Computed values

HfTiNbPd in P4mm by r2SCAN → electric field gradient (EFG) Vzz at palladium nuclei -9.45 ×10²¹ V/m², EFG asymmetry (Pd) 0.00, Pd quadrupolar coupling constant CQ (absolute value) 151 MHz, position of the highest-frequency peak in the palladium NQR spectrum 45.2 MHz
Y6IrBi2 in P-62m by r2SCAN+rVV10 → E_form -0.79 eV/atom